First-principles data

stannite Ag2CdGeSe4 in I-42m, start: HSE06, carriers: electrons
functional: G0W0@HSE06
m_e* (G0W0, lightest direction): 0.11 m0
m_e* (G0W0, heaviest direction): 0.12 m0
assured electron DOS mass m_de from one-shot GW: 0.11 m0
G0W0 Fermi surface complexity factor for electrons: 0.9
assured G₀W₀ conduction-band complexity factor: 0.9

tetragonal Zn5In2Te8 in I-4m2, start: r²SCAN, carriers: electrons
functional: G0W0@r2SCAN
m_e* (G0W0, lightest direction): 0.19 m0
m_e* (G0W0, heaviest direction): 0.20 m0
assured electron DOS mass m_de from one-shot GW: 0.21 m0
G0W0 Fermi surface complexity factor for electrons: 1.2
assured G₀W₀ conduction-band complexity factor: 1.2